Computed values

Na3MgHP2O8 (P-1)
functional: r2SCAN
r2SCAN band gap before spin-orbit correction: 5.84 eV

K$_{2}$PdBr$_{4}$F$_{2}$ (C2/m, no. 12)
functional: r2SCAN
r2SCAN band gap before spin-orbit correction: 0.68 eV

C$_{30}$H$_{24}$O$_{4}$P$_{2}$ (P$\bar{1}$, no. 2)
functional: r2SCAN
r2SCAN band gap before spin-orbit correction: 3.99 eV

SrCa$_{2}$Te$_{3}$ (Immm, no. 71)
functional: r2SCAN
r2SCAN band gap before spin-orbit correction: 1.98 eV